Simulation summary

According to r2SCAN+U+rVV10, K₆FeCl₈ (space group Immm, no. 71) has a calculated bandgap of 3.24 eV.

According to r2SCAN, Ag₃Au₈Zn₂ (space group Cmmm, no. 65) has a ⟨q_Bader⟩(Ag) of 0.24 e, a ⟨q_Bader⟩(Au) of -0.26 e and a ⟨q_Bader⟩(Zn) of 0.66 e.

According to r2SCAN, Ni5Pt6Ge (space group Immm) has an avg. Bader vol. (Ni) of 9.9 Å3, an avg. Bader vol. (Pt) of 16.6 Å3 and an avg. Bader vol. (Ge) of 11.3 Å3.

According to r2SCAN, Ti2Cu2In (space group P4/mbm) has a log-log slope of magnetic moment versus volume of 1.34 and a K of 127 GPa.